Cs2GeCl6 (Fm-3m) by BSE on r²SCAN => linear dichroism of the Cl K edge 0.00 Mb, depth of the Cl K edge's first peak under the conduction band by the Bethe-Salpeter equation 2.2 eV
fluorite-type SrCl2 (Fm-3m) by BSE on r²SCAN => linear dichroism of the Cl K edge 0.00 Mb, depth of the Cl K edge's first peak under the conduction band by the Bethe-Salpeter equation -0.2 eV
Cs2ZrCl4F2 (C2/m) by BSE on r²SCAN => linear dichroism of the Cl K edge 0.23 Mb, depth of the Cl K edge's first peak under the conduction band by the Bethe-Salpeter equation 2.5 eV
NdBi2O4Cl (P4/mmm) by BSE on r²SCAN => linear dichroism of the Cl K edge 0.10 Mb, depth of the Cl K edge's first peak under the conduction band by the Bethe-Salpeter equation -2.9 eV
Ba3PbCl4F4 (P4mm) by BSE on r²SCAN => linear dichroism of the Cl K edge 0.30 Mb, depth of the Cl K edge's first peak under the conduction band by the Bethe-Salpeter equation 0.8 eV
CsICl2 (R-3m) by BSE on r²SCAN => linear dichroism of the Cl K edge 0.64 Mb, depth of the Cl K edge's first peak under the conduction band by the Bethe-Salpeter equation 3.2 eV
Na2TlCl3 (Pmc2_1) by BSE on r²SCAN => linear dichroism of the Cl K edge 0.11 Mb, depth of the Cl K edge's first peak under the conduction band by the Bethe-Salpeter equation -2.3 eV